DFT results

At the DFT-PBEsol level, a (11-20) slab of In2 Ir1 Mg4 Pt1 (space group P-6m2) (film thickness 9.2 Å) shows a surface energy of 1.09 J/m2.
According to HSE12s, the (11-20) surface of SrMgZn2Ge2 (space group P-3m1) (10.7 Å film) (remark: doubtful: it includes the strain energy of another functional's geometry) has a surface energy of 0.65 J/m2.
According to PET-OMat-S (machine-learned potential), a (001) slab of Au6 Mn2 Pd3 (space group C2/m) (film thickness 9.8 Å) has a surface energy of 1.26 J/m2.
According to DFT-PBEsol, a (110) slab of Co1 Ga1 Ru1 V1 (space group F-43m) (film thickness 8.2 Å) has a surface energy of 2.19 J/m2.
According to DFT-r2SCAN, a (11-20) slab of Ag2 La6 Zn1 (space group P-3m1) (film thickness 10.9 Å) has a surface energy of 0.71 J/m2.
At the AM05 level, the (110) surface of SrGaSb (space group Pnma) (8.3 Å film) (remark: doubtful: it includes the strain energy of another functional's geometry) shows a surface energy of 0.59 J/m2.
According to EAM (force field), a (010) slab of Mo1 Ti4 (space group P2$_{1}$/m) (film thickness 6.5 Å) (remark: doubtful) has a surface energy of 1.48 J/m2.
At the r2SCAN+D3(BJ)-ATM+SOC level, a (100) slab of Hg3 Se4 Sn1 (space group I-42m) (film thickness 15.7 Å) (remark: doubtful: it includes the strain energy of another functional's geometry) shows a surface energy of 0.32 J/m2.